Computed values

Zn2Sn2AsP3 (C2) by r2SCAN's bands fitted to HSE06's (with spin-orbit coupling) → input bandgap (HSE06+SOC) 1.37 eV